NH2 adsorbed on bare cubic TaN(100), distorted, coverage 0.65 per nm², intact by vdW-DF2 (remark: the thin slab distorts; the surface is metastable, as it has a lower form) → shortest N-Ta bond length between adsorbate and surface 2.29 angstrom